DFT results

With r2SCAN with semicore states, we obtain for an O atom (bonded to 1 In and 2 Ga at 1.89 to 2.28 Å) in am-InGaZnO4 (no defects, quench #5) (remark: such values missed their lab check; a learned potential made the glass) a C_Q(¹⁷O) of 3.63 MHz.